crystal & space group & method & formation energy [eV/atom] & lab value \\
\hline
HfFe$_4$Al$_8$ & I4/mmm, no. 139 & DFT-r2SCAN & -0.35 & - \\
Sr$_3$N$_2$ & Ia$\bar{3}$, no. 206 & r2SCAN+rVV10 & -0.71 & Sr3N2 (phase not stated): formation enthalpy = -93.5 kcal/mol, or -0.811 eV/atom (298 K) \\
Ho$_2$Pd$_2$In & P4/mbm, no. 127 & DFT-r2SCAN & -0.96 & - \\
Ta$_2$Te & P4/nmm, no. 129 & r2SCAN+rVV10 & -0.26 & - \\
HfCl$_4$ & P2/c, no. 13 & r2SCAN+rVV10 & -2.17 & formation enthalpy = -237 kcal/mol, or -2.06 eV/atom (298 K) \\
FeAl$_{15}$Sb$_{12}$As$_4$ & R3m, no. 160 & r2SCAN+rVV10 & -0.23 & - \\
Rh & Fm$\bar{3}$m, no. 225 & DFT-r2SCAN & 0.00 & - \\
CaCd$_{15}$Zn$_{16}$Se$_{32}$ & I$\bar{4}$m2, no. 119 & HSEsol & -0.81 & - \\
Ca6Sn2NF & Fm-3m & DFT-r2SCAN & -1.44 & - \\
Lu$_{17}$Al$_6$TcO$_{36}$ & P1, no. 1 & DFT-r2SCAN & -3.58 & - \\
Sc8C4N & C2/m & DFT-r2SCAN & -0.82 & - \\
orthorhombic WP$_2$ & - & DFT-r2SCAN & -0.40 & - \\
UCoAl$_4$ & P$\bar{6}$2m, no. 189 & DFT-r2SCAN & -0.35 & - \\
Sc$_2$Mg$_3$Co & P4/mmm, no. 123 & DFT-r2SCAN & -0.16 & - \\
Nb$_2$BeGe & Amm2, no. 38 & DFT-r2SCAN & -0.49 & - \\
NiGaAlO$_4$ & Imma, no. 74 & DFT-r2SCAN & -2.30 & - \\
Y$_4$Pt$_2$GeAs & Pm, no. 6 & DFT-r2SCAN & -1.31 & - \\
Zn$_3$BeS$_4$ & I$\bar{4}$2m, no. 121 & r2SCAN+rVV10 & -1.03 & - \\
HfZr$_2$C$_2$ & C2/c, no. 15 & DFT-r2SCAN & -0.85 & - \\
Y$_3$Sc & P6$_3$/mmc, no. 194 & DFT-r2SCAN & 0.02 & - \\
ordered Mg$_{0.8}$Cd$_{0.2}$Se & Cmc2$_1$, no. 36 & r2SCAN+rVV10 & -1.31 & - \\
rock salt MgS & - & r2SCAN+rVV10 & -1.71 & formation enthalpy = -348 kJ/mol, or -1.8 eV/atom (niningerite, 298.15 K) \\
Rh36IrSn23 & R3 & DFT-PBEsol & -0.26 & - \\
Hf15ReO32 & Cm & DFT-r2SCAN & -3.51 & - \\